{"compound": "Ga3Bi5", "space_group": "I4/mmm, #139", "method": "r2SCAN+rVV10", "net magnetic moment [μB per atom]": 0.0}